DFT results

formula & space group & method & result \\
\hline
Ni1 Y10 Zn3 & P63/mmc & DFT (r2SCAN) & ħω_p 1.20 eV; square root of the mean-square Fermi velocity 1.62 ×10⁵ m/s; bulk resistivity × electron mean free path 60.3 ×10⁻¹⁶ Ω m²; plasma frequency along the direction where it is lowest 1.18 eV; ωp,max 1.23 eV; ρλ product along the best axis 55.6 ×10⁻¹⁶ Ω m² \\
Ca2EuTaO6 & Pc & DFT (r2SCAN) & Bader partial charge averaged over Ca sites 1.59 e; Bader partial charge averaged over Eu sites 2.08 e; Bader partial charge averaged over Ta sites 2.99 e; Bader partial charge averaged over O sites -1.37 e \\
Rb3Ce(BO3)2 & P-3m1 & r²SCAN+U shifted to the HSE06 gap & n(0) 1.64; high-frequency relative permittivity 2.69; refractive index n (λ = 589 nm) 1.66; birefringence in the long-wavelength limit 0.042; birefringence at a wavelength of 589 nm 0.044; Abbe value 52 \\
Ca1 F5 Sb1 & Pbcm & r²SCAN shifted to the HSE06 gap & n(0) 1.64; high-frequency relative permittivity 2.69; refractive index n (λ = 589 nm) 1.66; birefringence in the long-wavelength limit 0.050; birefringence at a wavelength of 589 nm 0.052; Abbe value 45 \\
B1 S4 Sc1 Sr1 & P21/m & DFT (r2SCAN) & average volume per atom 19.9 Å3/atom \\
C2 Fe1 La1 & Cc & DFT (r2SCAN) & modulus of rigidity (G) 82.9 GPa; E-modulus 207 GPa; negative ratio of transverse to axial strain 0.25; crystal density 6.50 g/cm^3; bulk modulus B 136 GPa; universal anisotropy 0.16 \\
SrTaTeO6 & P-31c & DFT (r2SCAN) & L* value 54; CIELAB a* -9; b* coordinate in CIELAB colour space -6; chroma (C*ab) 11 \\
Sc10In3Bi3 & P-62m & DFT (r2SCAN) & theoretical SOC-corrected band gap 0.00 eV \\
Ga1 Mg1 S4 Y1 & Imma & DFT (r2SCAN) & average volume per atom 21.6 Å3/atom \\
Ti3Mn2Ag & P4/mmm & DFT (r2SCAN) & ΔEf -0.08 eV per atom \\
Ir1 Ni2 Sc4 & R-3m & DFT (r2SCAN) & volume-normalised absorption cross-section of a small spherical particle in water over 400–700 nm 18 μm²/μm³; volume-normalised absorption cross-section of a small spherical particle in water over 700–1350 nm 6.8 μm²/μm³ \\
V4Cr5 & I4/mmm & DFT (r2SCAN) & crystal density 6.73 g/cm^3 \\
B1 S1 Zr2 & R-3m & DFT (r2SCAN) & Zr 4d PDOS at EF (states/eV/Zr atom) 0.48; B 2p PDOS at EF (states/eV/B atom) 0.14; S 3p PDOS at EF (states/eV/S atom) 0.10 \\
Na1 S6 Sr3 Ta1 & R-3c & DFT (r2SCAN) & energy separation ΔE to the next valence band 0.00 eV \\
Be1 K2 O2 & P21/c & DFT (r2SCAN) & hydrostatic pressure coefficient of the energy gap 154 meV/GPa; theoretical band-gap deformation potential dE_g/d ln V -5.93 eV; theoretical dE_g^dir/d ln V -6.04 eV; bulk modulus B 38.4 GPa \\
Ni5 Ti4 Zn1 & P4/mmm & DFT (r2SCAN) & compression modulus 172 GPa \\